Calculated properties

1. F interstitial in amorphous In-Ga-Zn-O (In:Ga:Zn = 1:1:2), average over sites: r2SCAN (remark: a learned potential made the glass; not checked against measurements; a lower hop is often missed; one hop doesn't show how mobile it is) lowest single-hop barrier (charge -1, F moves to another place) 1.09 eV
2. amorphous In-Ga oxide (In:Ga = 1:5), Ga atom (bonded to 4 O; 3.68 Å from the defect) at interstitial H (charge -1; as H on metal; nearest metals Ga at 1.5 Å, In at 2.3 Å, Ga at 2.3 Å, Ga at 3.5 Å and Ga at 3.5 Å): r2SCAN (remark: not checked against measurements; a learned potential made the glass; usually not the lowest form at this charge; includes a lasting rearrangement of the glass; without the cell's charged background, about 0.2 eV higher per unit of positive charge; with the core hole its sign may differ) initial-state Ga 1s binding-energy shift (relative to its element's mean in the defect-free film) 0.22 eV, initial-state Ga 1s binding-energy shift (relative to the same atom without the defect) -0.03 eV
3. a single Re adatom on Co(0001): RPBE distance to the nearest Co atom (at the easiest hop's saddle) 2.23 Å, height above the clean surface's outermost atom (at the easiest hop's saddle) 1.70 Å, Bader charge (at the easiest hop's saddle) -0.07 e, magnitude of its Hirshfeld spin moment (at the easiest hop's saddle) 0.46 μB
4. Ge(001)-(2×1)-H surface, reaction BCl3(g) + H* → BCl2* + HCl(g) (exchange with a surface group; the two bonds swap partners) at a surface Sn atom next to Ge, lateral cell area of 2.56 nm²: transition-state theory on RPBE//r2SCAN+rVV10 (remark: not checked against measurements) log10 of the rate of crossing the barrier in s⁻¹ (from the gas at 1 Torr, per free site, 300 °C) -12.0, log10 of the rate of crossing the barrier in s⁻¹ (from the gas at 1 Torr, per free site, 400 °C) -9.8, log10 of the rate of crossing the barrier in s⁻¹ (from the gas at 1 Torr, per free site, 500 °C) -8.2
5. PH adsorbed on Al-terminated Ni2Al3(10-11): rev-vdW-DF2 (remark: this method missed its lab check) formation energy (against PH3(g) and H2(g)) -1.43 eV
6. loss of one O atom from adsorbed HCHO to the Ru(0001) surface, leaving CH$_{2}$* and O*, at a PF$_{3}$ precoverage of 2.9 per nm², lateral cell area: 1.02 nm²: optB88-vdW//rev-vdW-DF2 (remark: the same calculation in rev-vdW-DF2 missed its lab check on clean surfaces' barriers; any barrier to entering the layer is left out) energy of the transition state relative to the gas-phase reactant -0.55 eV
7. tetragonal P4mm KNbO$_{3}$(001) slab between two TiN(001) contacts held at the same potential, 16 cation planes thick, ending in NbO2 below and KO above, rock-salt TiN strained to fit the film, started as one domain, polarized toward the top interface, polarity named as it started: r2SCAN+rVV10 (remark: not checked against measurements; the electrode is strained by up to 6.0%; the film split into two opposed domains, so its polarization and field are only means) out-of-plane strain in the film's middle (relative to the bulk at the same in-plane lattice) -0.9 %
8. clean anatase TiO$_{2}$(101) surface, Al atom (bonded to 3 C, and to O of the surface) of intact adsorbed AlMe3, adsorbed at an areal density of 0.86/nm²: r2SCAN+rVV10 shortest bond length Al-C 1.95 Å, longest bond length Al-C 2.11 Å, bond length Al-O (to the surface) 1.82 Å, height above the adsorbate-free surface's top heavy atom 1.8 Å
9. amorphous In-Ga-O with In:Ga = 2:1, O atom (bonded to 3 In and 1 Ga at 1.94 to 2.35 Å), no defects, quench #7: r2SCAN (remark: such values missed their lab check; a learned potential made the glass) quadrupole coupling C_Q of ¹⁷O 3.48 MHz, field-gradient asymmetry η 0.59
10. H/Si(111) at 1 ML on top Si sites, with an excess of 1.7 H per nm², recoil ejection of H from the surface, T = 0 K, cell area A = 1.15 nm², outward recoil ⊥ surface, outermost H bound to 1 surface Si: r2SCAN molecular dynamics (remark: not checked against measurements) outward kinetic energy left to the H once it has escaped (estimated after a recoil of 3.591 eV) 0.08 eV, outward kinetic energy left to the H once it has escaped (estimated after a recoil of 5.133 eV) 1.65 eV
11. Mn_5/C54-TiSi$_{2}$(001) (bare), unreacted with the surface: PBEsol (remark: the same calculation in r2SCAN+rVV10 missed its lab check; rests on an intact structure that is metastable against reacting with the surface; the thin slab distorts; the surface is metastable, as it has a lower form) energy of the heaped or upright form less the flat-lying form 0.17 eV
12. F on O's site in amorphous Ga-Zn oxide (Ga:Zn = 5:1), at an O site originally bonded to Ga at 1.81 Å, Ga at 1.87 Å, Ga at 1.96 Å: HSE06 (remark: a learned potential made the glass; not checked against measurements; one site in one model; one of its charges may have a lower form; includes a lasting rearrangement of the glass) transition level below conduction band (+1/-1) -0.11 eV
13. Ge, Ta$_\text{Ge}$ defect, charge state +1, Ta relaxed off-center, resembling an interstitial–vacancy pair: PBEsol (partly with r2SCAN force constants) + T-matrix (remark: not checked against measurements; from a small supercell, whose images affect the defect strongly; the host's gap nearly or wholly closes in this functional; the force constants are rough; sensitive to a small gap between the defect's levels) lowest resonant phonon-scattering frequency (sharp or broad, from the scattering phase shifts) 1.1 THz
14. hydroxylated α-Al$_{2}$O$_{3}$(0001) surface with 15.3 bridging OH groups per nm², band of the bend of OH bonded to two Al (mixed with the rock of CH3 bonded to Si; the 3rd highest in wavenumber of 3 such; 5 modes per cell) at the reacting site before the step O-SiMe3* + Al2Me6 → O-Al2Me5* + SiMe4 (earlier: SiMe3(NMe2) binds at O-H and loses NMe2 as HNMe2), A$_{cell}$ = 1.4 nm²: rev-vdW-DF2 (remark: not checked against measurements) infrared intensity (per cell, field normal to the surface) 29 km/mol
15. hydroxylated wurtzite ZnO(0001), with 5.6 bridging OH per nm², ordered monolayer of the silanetriol C8H20O3Si (O-H* + R-Si(OH)3 → O-Si(OH)2R* + H2O, R = octyl), 3.7 molecules/nm², 2 per cell: optB88-vdW on rev-vdW-DF2 geometries (remark: not checked against measurements; the polar slab has an unscreened field; the silanes aren't cross-linked; protons moved, so the layer isn't quite the equation's product; includes a rearrangement of the surface) reaction energy per molecule (from the uncoated surface and the gas, negative if favourable) -2.42 eV
16. near-interface V_O–H complex for Al-doped HfO$_{2}$/SiO$_{2}$ on Si(001), 0.5 Å into the amorphous SiO2 from interface 2, the first interface of SiO2 with HfO2: HSE06 (remark: one site in one model; includes a wider rearrangement of the stack; not checked against measurements) passivation reaction energy (negative if exothermic) exchanging atoms with H2 molecules (Fermi level at mid-gap of Si) 0.10 eV
17. quartz (SiO$_{2}$) [#154], (Na$_\text{i}$ + B$_\text{Si}$) complex, charge +1, spin 1/2, about C1 symmetry, nucleus: Si with 4 O at 1.59 to 1.67 Å, 1.67 Å from the atom with the most spin: HSE06 (remark: not fully relaxed) net spin on the atom (in its Voronoi cell) -0.006 electrons, net s spin on the atom (in its PAW sphere) -0.004 electrons, net p spin on the atom (in its PAW sphere) -0.009 electrons
18. C [#227], Hf$_\text{C}$ defect, charge +1, spin 1/2, about Cs symmetry, nucleus: Hf with 12 C at 1.89 to 2.66 Å, part of the defect, 1.89 Å from the atom with the most spin: PBEsol on HSE06 geometries (remark: hardly checked against measurements for such a metal; the orbital term is left out, and may be large; the isotropic part lacks core polarization) isotropic ¹⁷⁷Hf hyperfine coupling a -24.9 MHz, axial ¹⁷⁷Hf hyperfine coupling b (A∥ = a + 2b) 22.1 MHz
19. t-ZrO$_{2}$ (101) slab in vacuum (P42/nmc, 6 cation layers), hkl with respect to a = 3.6 Å, b = 3.6 Å, c = 5.2 Å, bare surfaces, 1 Sn on Zr sites per 45 Å² supercell, dopants at the film centre: one-shot HSE06 on r2SCAN+rVV10 orbitals and geometries (remark: not checked against measurements; the k-mesh can miss a band edge) ionisation energy (mean of both faces) 7.88 eV, electron affinity (mean of both faces) 2.43 eV, theoretical band gap (counting any surface states) 5.45 eV
20. rutile SnO2 [P42/mnm], Hg on Sn's site, in its lowest form at each charge: HSE06 (remark: the supercell may bias an open shell's anisotropy; it may have changed its form; not checked against measurements) change in formation energy at +2% biaxial strain in the (001) plane (charge -1, Fermi level at the valence band top) -312 meV
21. clean W(110) surface after addition of 1.2 O/nm², recoil ejection of W from the surface, W given momentum along the outward surface normal, 10 W-W and 1 W-O bonds to the rest of the surface, Δz = 1.16 Å below the highest atom, 0.85 nm² cell, 0 K: r2SCAN mean length of its W-W bonds to the surface (before the kick) 2.91 Å, length of its W-O bond to the surface (before the kick) 2.06 Å, Bader charge of the kicked W (before the kick) 0.28 e, mean Bader charge of the O bonded to it (before the kick) -1.07 e, mean Bader charge of the W bonded to it (before the kick) 0.05 e
22. CCH$_{2}$CH$_{2}$CCCHCHC* on N-precovered Ir(111), 3.9 N nm⁻², lateral cell area: 1.03 nm²: RPBE//rev-vdW-DF2 (remark: the same calculation in rev-vdW-DF2 missed its lab check on clean surfaces) formation energy (against CH4(g) and H2(g)) 10.82 eV, change in adsorption energy from the clean surface (positive if weaker) 1.37 eV
23. formation of [Ge(C$_{2}$H$_{4}$O$_{2}$)(OH)$_{3}$]⁻ and 2 H$_{2}$O from [Ge(OH)$_{5}$]⁻ and C$_{2}$H$_{6}$O$_{2}$ in water, ligand, in any protonation state: ethylene glycol: LC-ωPBE-D3(BJ)/SMD//B3LYP-D4 with no outer waters (remark: not checked against measurements, and ωB97M-V/SMD's mean absolute error on binding constants is 9.3 log units) log10 of the equilibrium constant at 25 °C 3.6
24. nitrided SiO2 on the polar faces of 4H-SiC, O atom (bonded to 2 Si at 1.63 to 1.64 Å with an angle of 119°; 3.6 Å from the defect's centre; 0.9 Å into the amorphous SiO2 from the interface at the Si face (0001) of 4H-SiC) at interstitial H (charge -1; 3.1 Å into the amorphous SiO2 from the interface at the Si face (0001) of 4H-SiC) in a stack: HSE06 (remark: one small model of the interface) intrinsic-atomic-orbital (IAO) charge of O (ground state) -0.90 e